Computed values

PBEsol predicts that neutral antisite titanium on the aluminum sublattice (TiAl) (site 1 of 4) in Al5Ti3 in Pmmm (periodic cell with 32 atoms) has a near-Fermi-level density of states (DOS, window half-width ≈ 0.4 eV) of 0.664 states/eV per atom.
rev-vdW-DF2 gives a freestanding sheet of AuI4Tl in P21/c (1 ML) a VBM depth below vacuum of 6.1 eV.